DFT results

Q: What does r2SCAN molecular dynamics give for the recoil ejection of Si from the surface of α-cristobalite SiO2(101) with 4.9 single silanols per nm², then modified (OH replaced by Cl: 1.2 per nm²) (one trajectory with 30.48 eV imparted along the outward normal to Si lying 2.77 Å below the uppermost atom and held to the surface by 4 Si-O bonds, 1.63 nm² surface cell at 0 K)?
A: The magnetization integrated over the atomic spheres of the Si at 3.81 fs is 0.00 Bohr magnetons, the magnetization integrated over the atomic spheres of the Si at 7.98 fs is 0.18 Bohr magnetons, the magnetization integrated over the atomic spheres of the Si at 11.64 fs is 0.30 Bohr magnetons, the magnetization integrated over the atomic spheres of the Si at 16.37 fs is 0.11 Bohr magnetons, the magnetization integrated over the atomic spheres of the Si at 21.75 fs is 0.02 Bohr magnetons and the magnetization integrated over the atomic spheres of the Si at 27.96 fs is 0.06 Bohr magnetons.